Computed values

formula  space group  case  functional  density of electronic states g(E) within roughly 0.4 eV on either side of the Fermi level [states/eV per atom]  spin polarization around the Fermi energy [%]  total spin moment per cell [μ_B]  maximum spin magnetic moment on a single atom [μ_B]
Co₁₃Ni₃  Amm2  neutral point defect V_Co (site 6 of 7), supercell of 32 atoms  DFT-PBEsol  1.000  -57.49  44.56  1.703